Computed values

r²SCAN+rVV10 gives K2PdI2Br4 [#12] a formation energy from the elements of -1.01 eV/atom.
r²SCAN, of the electrons alone, at long wavelengths predicts that KBF4 [P-421c] has an index of refraction of 1.327 and an optical anisotropy Δn of 0.008. Experimentally, KBF4 (Pnma) has a size of the birefringence of 0.001. Experimentally, KBF4 (avogadrite, Pnma) has a refractive index of 1.3 (at 589 nm).
DFT-r2SCAN predicts that CsLu2F7 [#65] has a net magnetization of 0.00 Bohr magnetons per atom.
DFT-PBEsol predicts that NaBa2Tl9 [#123] has a calculated density of 9.88 g/cm^3 and a density of states at the Fermi energy of 0.59 per eV per atom.
Boltzmann equation in PET-MAD, on a structure that the potential relaxed and DFT didn't gives Na2SrZnSb2 [#26] (temperature: 300) an off-diagonal share of the lattice thermal conductivity at 300 K in an MLIP-based BTE calculation of 27 %, a Γ_4ph/Γ_total of heat-carrying modes (300 K, BTE, ML potential) of 14 % and a Λ50 at 300 K (phonon BTE, MLIP) of 6.6 nm.
DFT-r2SCAN predicts that NbS [P-6m2] has a calculated density of 6.64 g/cm^3, an E_hull (compound itself excluded from the hull) of 81 meV atom⁻¹, a cohesion energy of 5.76 eV/atom and a density of states at the Fermi energy of 0.63 per eV per atom.
DFT-r2SCAN gives CsAgTa2O6 [R3m] a formation energy from the elements of -2.40 eV/atom.
r²SCAN+rVV10 predicts that NaLiSn [#194] has a net magnetization of 0.00 Bohr magnetons per atom.
r²SCAN+rVV10 gives BiSI [#62] a calculated density of 5.96 g/cm^3, an E_hull (compound itself excluded from the hull) of 25 meV atom⁻¹ and a cohesion energy of 2.84 eV/atom. In experiments on it, the density is 6.87 g/cm³ (298 K, X-ray).
crystal optics for second-harmonic generation (r²SCAN+rVV10's bands, shifted to HSE06's gap) predicts that wurtzite GaN (wavelength: 1064) has a Δn at 1064 nm of 0.031.
r²SCAN+rVV10 gives RuO4 [#161] a formation energy from the elements of -0.67 eV/atom. Measurements on RuO4 (phase not stated) find a formation enthalpy of -241 kJ/mol, or -0.499 eV/atom (298 K).
optB86b-vdW predicts that PbSiP [#164] has a volume of 23.9 Å^3/atom.